Simulation summary

zinc-blende InP [F-43m], O on P's site next to a vacancy of In by r2SCAN (remark: O_P–v_In can rearrange into a lower defect) → minimum energy found with respect to the nearest pair for charge -2 and defect–defect distance 4.9 Å 1.19 eV
2H-tungsten disulfide [P63/mmc], C-Mo pair (C_S–Mo_W) by r2SCAN → minimum energy found with respect to the nearest pair for charge -2 and defect–defect distance 3.96 Å -0.08 eV, minimum energy found with respect to the nearest pair for charge -2 and defect–defect distance 4.6 Å -0.05 eV, minimum energy found with respect to the nearest pair for charge -2 and defect–defect distance 5.06 Å -0.08 eV